Simulation summary

1. C2H4 adsorbed on bare Rh(111), coverage 1.01 per nm², intact: rev-vdW-DF2 shortest C-Rh bond length between adsorbate and surface 2.16 Å